Computed values

Task: estimate the HSE06 hybrid DFT result for NaAg2TaTe4 (sodium silver tantalum telluride) (space group I-42m).
Answer: calculated energy gap 1.67 eV

Q: What does r2SCAN meta-GGA give for AlTaN2 (space group P63/mmc)?
A: The formation enthalpy is -1.38 eV atom⁻¹.

Task: estimate the r2SCAN meta-GGA result for LaNiZn4 intermetallic (space group P-6m2).
Answer: net magnetization 0.00 μB/atom

Task: estimate the r2SCAN meta-GGA result for Bi2ZnO6 (bismuth zinc oxide) (space group P-31m).
Answer: net magnetization 0.00 μB/atom